We ran DFT-PBE on a neutral Ge-on-Sn antisite in Si2GeSn in Pmm2 (under -2.4% of biaxial strain in the (001) plane ({001} on the underlying tetragonal axes), 32-atom cell) and found that its theoretical HOMO-LUMO gap is 0.000 eV. When Ta substituting for Mo in a sheet of MoO3 (25% Ta) is calculated with HSE06@PBE, the theoretical HOMO-LUMO gap is 1.895 eV, the net spin magnetic moment per cell is 1 μB and the largest local magnetic moment (spin contribution) is 0.388 μB. We ran DFT-PBEsol on trigonal ordered In0.5Ga0.5N in P3m1 and found that its theoretical HOMO-LUMO gap is 0.160 eV. When neutral V(As) in rhombohedral ordered LiZnP0.5As0.5 in R3m (24-atom supercell under +1.2% (0001) biaxial strain ({111} of the parent cubic lattice)) is calculated with LDA+U, the theoretical HOMO-LUMO gap is 0.000 eV. When neutral Se(W) in trigonal ordered W0.5Mo0.5Se0.5Te1.5 in P3m1 (supercell size: 24 atoms) is calculated with DFT-PBE, the theoretical HOMO-LUMO gap is 0.000 eV. When Mn(Na) in tetragonal disodium molybdate in I4_1/amd (sublattice concentration 1/8) is calculated with DFT-PBEsol, the theoretical HOMO-LUMO gap is 0.018 eV. We ran DFT-PBEsol on neutral Cr(Mn) in tetragonal manganese(II) chromite in I4_1md (supercell size: 28 atoms) and found that its theoretical HOMO-LUMO gap is 0.000 eV. We ran GFN1-xTB (tight binding) on As(Si) in rhombohedral ordered Ge0.75Si0.25 in R3m (sublattice concentration 1/7) and found that its theoretical HOMO-LUMO gap is 0.000 eV. We ran GFN1-xTB (tight binding) on P(Si) (next to 3 Ge and 1 Si) in monoclinic ordered Si0.5Ge0.5 in Cc (dopant: P, 5.56%) and found that its theoretical HOMO-LUMO gap is 0.000 eV. When rhombohedral Y2Sc2AlN5 (yttrium scandium aluminum nitride) in R3m is calculated with DFT (LDA), the theoretical HOMO-LUMO gap is 0.000 eV. We ran DFT-PBEsol on neutral V(H) in alpha-HFeO2 (supercell size: 32 atoms) and found that its theoretical HOMO-LUMO gap is 0.059 eV. When O(N) in rock salt scandium mononitride (sublattice concentration 1/16) is calculated with DFT-PBEsol, the theoretical HOMO-LUMO gap is 0.000 eV. When a neutral B vacancy (site 2 of 3) in AlBP2 in P3m1 (48-atom cell) is calculated with DFT-PBE, the theoretical HOMO-LUMO gap is 0.000 eV. When neutral V(S) (site 3 of 3) in trigonal Pb6 S5 Se1 in P-3m1 (supercell size: 36 atoms) is calculated with DFT-PBE, the theoretical HOMO-LUMO gap is 0.157 eV. We ran DFT-HSE06 on Zr substituting for V in K2MnV2O7 in P-421m (1 in 4) and found that its theoretical HOMO-LUMO gap is 1.649 eV, its net spin magnetic moment per cell is 9 μB and its largest local magnetic moment (spin contribution) is 4.394 μB. We ran DFT (LDA) on neutral S(i) in triclinic ordered Sb2S1.5Te1.5 in P-1 (supercell size: 30 atoms) and found that its theoretical HOMO-LUMO gap is 0.000 eV.